First-principles data

* single O atom inserted into amorphous VN, begun with parallel moments, mean over cells: DFT-PBEsol (remark: not checked against measurements; leaves out a cell with no converged saddle; a learned potential made the glass) zero-point correction to the activation energy of permeation (from triplet O2 gas) 0.02 eV